wurtzite GaN in P63mc, Zn on Ga's site next to a vacancy of N, net spin 1 μB at charge +1 and 0 μB at charge 0 | HSE06 + one-dimensional multiphonon theory (remark: one charge is never the lowest (negative U); such values missed their lab check badly, and real capture can be far faster) | σ_p (direct multiphonon, 300 K, q = 0): 1.3e-15 cm² | σ_p (direct multiphonon, 150 K, q = 0): 2.2e-15 cm² | σ_p (direct multiphonon, 450 K, q = 0): 9.2e-16 cm² | hole capture coefficient C_p at room temperature by direct multiphonon capture, initial charge state 0: 1.3e-08 cm³/s | local Arrhenius activation energy of the cross-section for capturing a hole at charge 0, near 300 K: -0.02 eV
single Mg adatom on Si(100)-(2×1):H (1 H per Si dimer atom), without surface reaction | HSE06+D3(BJ)//r2SCAN+rVV10 (remark: the same calculation in r2SCAN+rVV10 missed its lab check; the intact adatom is only metastable) | energy released on adsorbing a free atom from vacuum (positive if exothermic): 0.46 eV
near-interfacial V_N (Cl added) in Si3N4/Si(001), z = 0.1 Å into Si, with z = 0 at interface 1 | HSE06 (remark: one site in one model) | total spin magnetisation in charge state +1: 1 μ_B | shortest bond length of the Cl atom, to Si, charge state +1: 2.246 angstrom | net atomic charge on the Cl atom from IAO population analysis, charge state +1: -0.15 e | peak single-atom spin from Hirshfeld population analysis, on Si, in the +1 charge state: 0.42 μ_B
a-Ga-Zn-O (cation ratio Ga:Zn = 1:2), O atom (bonded to 1 Ga and 2 Zn; 3.22 Å from the defect) at an O vacancy holding one H (charge -1; as H on metal; the missing O was bonded to 1 Ga and 3 Zn; nearest metals Zn at 1.8 Å, Zn at 1.9 Å, Ga at 2.3 Å, Zn at 2.4 Å and Zn at 3.3 Å) | HSE06 on r2SCAN geometries (remark: such values missed their lab check; a learned potential made the glass; metals trap two of the electrons, and in HSE06 such forms are almost never as stable as charge +1; includes a lasting rearrangement of the glass) | electric quadrupole coupling constant C_Q of the O-17 nucleus: 4.63 MHz
reaction Ir(acac)3* → Ir(acac)2* + acac* on Ir(111) precovered with 3.7 CO per nm², 1.61 nm² cell, acac: acetylacetonate | optB88-vdW//rev-vdW-DF2 (remark: the same calculation in rev-vdW-DF2 missed its lab check on clean surfaces' barriers; DFT didn't follow the whole path) | barrier height from the adsorbed reactant to the transition state: 1.26 eV
a-In-Ga-O (cation ratio In:Ga = 2:1), In atom (bonded to 6 O; 3.99 Å from the defect) at interstitial H (charge -1; as H on metal; nearest metals In at 1.8 Å, In at 1.9 Å, In at 2.9 Å, In at 3.0 Å and Ga at 3.7 Å) | r2SCAN (remark: not checked against measurements; a learned potential made the glass; usually not the lowest form at this charge; without the cell's charged background, about 0.2 eV higher per unit of positive charge; with the core hole its sign may differ) | In 1s XPS binding energy shift (initial-state approximation) referenced to the mean of all In sites in the defect-free film: -0.10 eV | In 1s binding energy shift in the initial-state approximation, relative to the same atom without the defect: -0.34 eV
(0001) surface of fluorinated α-Al2O3, 10.2 F atoms/nm², reaction Al* + F* + HNMe2(g) → Al(NMe2)* + HF(g) at a top Al atom (originally bonded to 3 F and 3 O), rebuilt surface structure, A_cell = 1.37 nm² | r2SCAN+rVV10 (remark: not checked against measurements; the surface has many rebuilt forms, and lower ones may exist) | reaction energy of the ligand uptake step: 0.01 eV
an O vacancy near the interface of Hf0.5Zr0.5O2/SiO2 on Si(001), 2.2 Å into the amorphous SiO2 from interface 4, the lower (001) face of Si against SiO2, at a site bonded to 2 Si | HSE06 (remark: one site in one model; one charge is only metastable; this method missed its lab check) | ε(+1/0) − E_VBM, Si: -0.39 eV | depth of the (+1/0) transition level below the Si conduction band edge: 1.52 eV | +1/0 CTL referenced to the VBM of amorphous Hf0.5Zr0.5O2: 2.90 eV | energy from the +1/0 transition level up to the amorphous Hf0.5Zr0.5O2 CBM: 2.41 eV | +1/0 CTL referenced to the VBM of amorphous SiO2: 3.41 eV | energy from the +1/0 transition level up to the amorphous SiO2 CBM: 4.06 eV
an extra Ag atom in amorphous Ta2O5, Fermi level at mid-gap | DD-PBE0 on r2SCAN geometries (remark: not checked against measurements; a learned potential made the glass) | q of the most stable charge state: 1 e
HfO2/SiO2 on Si0.75Ge0.25(001) strained to Si, Si atom (bonded to 1 H at 1.48 Å, 2 Si at 2.33 Å and 1 Ge at 2.38 Å; bonded to the added H; 1.6 Å into the Si0.75Ge0.25 from the Si0.75Ge0.25/SiO2 interface at the channel's upper face) at a Si vacancy with added 3 H (charge +1; 2.9 Å into the Si0.75Ge0.25 from the Si0.75Ge0.25/SiO2 interface at the channel's upper face) in a stack | r2SCAN ΔSCF on HSE06 geometries (remark: atoms' shifts narrowly missed their lab check; one small model of the interface; the alloy is an ordered stand-in; the frozen core made Si's shifts 12% too large in test molecules) | Si 2p binding energy minus its average over interior sites of the Si0.75Ge0.25 without the defect: -0.02 eV
monoclinic HfO2 in P21/c, Sc on Hf's site next to interstitial Cu, net spin 1 μB at charge +1 and 0 μB at charge 0 | r2SCAN (remark: such energies were too low in their lab check) | vertical photoluminescence energy for electron capture at charge +1: 1.25 eV | vertical optical ionization energy, electron to the conduction band, initial charge state 0: 4.02 eV
monoclinic Ga1 In1 O4 Zn1 in P2/m, vacancy–aluminum complex (V_Zn–Al_Ga), no cation disorder, net spin moment per supercell 1 μB in charge state -1 and 0 μB in charge state -2 | HSE06 (remark: one charge is never the lowest (negative U); the carrier changes its orbital on the way; such barriers missed their lab check, and real ones can be far lower) | classical barrier for electron capture at charge state -1 (configuration-coordinate diagram): 0.04 eV | Marcus-theory energy barrier to electron capture, initial charge -1: 0.15 eV | Marcus barrier for hole capture in charge state -2: 0.00 eV